DFT results

Task: estimate the DFT (r2SCAN) result for Y3Au7Ga4 (C2/m).
Answer: average Bader volume of Y 15.7 Å3, average Bader volume of Au 23.5 Å3 and average Bader volume of Ga 15.1 Å3

Q: What does DFT (r2SCAN) give for La4Ir3Ga16 (P4/mmm)?
A: The average Bader volume of La is 21.1 Å3, the average Bader volume of Ir is 23.7 Å3 and the average Bader volume of Ga is 18.3 Å3.